Computed values

rhombohedral SrNbO3 (space group R-3c) by SevenNet-0 (machine-learned potential) => energy relative to the I4/mcm structure 0.2 meV/atom